First-principles data

crystal  symmetry  method  remark  ΔEf [eV atom⁻¹]
InGeP  #8  optB86b-vdW  doubtful: it includes the strain energy of another functional's geometry  0.10
CdSiH6  #148  DFT-HSE06  doubtful: it includes the strain energy of another functional's geometry  0.22
La2Rh4IrAs3  #115  DFT-HSE06  doubtful: it includes the strain energy of another functional's geometry  -0.96
PbSn2S3  P-3m1  RPA@r2SCAN  -  -0.55